Calculated properties

We ran DFT (r2SCAN) on Mo3NiB3 (space group Cmcm) and found that its shear modulus is 202 GPa and its Young's modulus of elasticity is 500 GPa.